We ran HSE06 ΔSCF on r2SCAN+rVV10 geometries on an I atom (in I3Ti; bonded to Ti, and to Al of the surface; one of 3 alike) of reacted TiI4 (split into I3Ti (on Al and O) and I (on Al)) on clean α-Al2O3(0001) (coverage 0.73 per nm²) (remark: its lab check passed, but had no case like this; other products may be lower; less sure, as electrons probably drifted into a level that the hole pulls down) and found that its I 3d5/2 XPS peak position on a binding-energy scale zeroed at the adsorbate-free surface's vacuum level and calibrated with one measured line is 625.43 eV.
When an I atom (bonded to Hf; one of 4 alike) of intact adsorbed HfI4 on amorphous SiO2 with 4.1 Si-CH3 groups/nm² (coverage 0.69 per nm²) is calculated with PBEsol ΔSCF on r2SCAN+rVV10 geometries (remark: its lab check passed, but had no case like this; one small patch, and a learned potential made the glass; at best metastable, as a reacted form is lower), the I 3d5/2 XPS peak position on a binding-energy scale zeroed at the adsorbate-free surface's vacuum level and calibrated with one measured line is 623.83 eV.